Computed values

A (110)-oriented film of TiTaMnIr (thickness of about 9 Å, with substitution of the outermost Ir by Pt) was studied in DFT-HSE06, where its near-Fermi-level density of states (DOS, window half-width ≈ 0.2 eV) equals 0.405 states/eV per atom.
The (11-20) face of MnCo3 (space group P-6m2, #187) (3.7 Å thick film) was studied in DFT-r2SCAN, where its γ_surf equals 2.00 J/m^2.
Pd4Au (space group Immm, #71) was studied in r2SCAN+SOC, where its near-Fermi-level density of states (DOS, window half-width ≈ 0.4 eV) equals 1.462 states/eV per atom.
RbNaCuP (space group P21/m) was studied in DFT-r2SCAN, where its cell volume per atom equals 26.0 Å³ per atom.
Within DFT-HSE06, a P dopant on a B site (P_{B}) in Rh6BSn4 (space group P6_3/mmc, #194) (on 1 of 4 sublattice sites) is found to have an energy of substitution of 0.16 eV.
A neutral Te vacancy (V_{Te}) (site 2 of 2) in MgGa2Se2Te2 (space group P1, #1) (35-atom supercell, referenced to the pure elements) was studied in DFT-r2SCAN, where its formation enthalpy equals 2.38 eV.
A (100) film of PdAuSn6Sb2 (about 12 Å thick (on the ordered crystal's own axes)) was studied in DFT (LDA), where its workfunction equals 4.44 eV.
A neutral In vacancy (next to 4 Au, 3 In and 3 Sn) in Au4In4Sn3Sb (space group P1) (36-atom cell, from the pure elements) was studied in SevenNet-0 (machine-learned potential), where its formation enthalpy equals 0.36 eV.
Within DFT-r2SCAN, a Pt dopant on a Ta site (Pt_{Ta}) in Ba2LaTaO6 (space group R-3, #148) (on 1 of 4 sublattice sites) is found to have a cell parameter a of 6.131 angstrom, a c-axis lattice parameter of 14.81 angstrom, an average distance from the impurity site to the 6 nearest atoms of 1.985 angstrom and a volumetric strain based on volume per atom of -0.765 %.
Rb3Te2Se (space group P3, #143) was studied in revTPSS, where its hole effective mass (harmonic mean over directions) equals 1.519 m_e.
V4MoMn5 (space group P4/mmm, #123) was studied in DFT-HSE06 (remark: doubtful: it includes the strain energy of another functional's geometry), where its formation enthalpy equals 0.54 eV/atom.
A Fe dopant on a Si site (Fe_{Si}) in magnesium orthosilicate (space group P-3m1, #164) (on 1 of 6 sublattice sites) was studied in DFT-HSE06 (remark: doubtful), where its calculated largest eigenvalue gap in the neighborhood of the Fermi level equals 2.294 eV. In the lab, undoped Mg2SiO4 (forsterite, Pnma) shows a band gap of 8.4 eV (single crystal).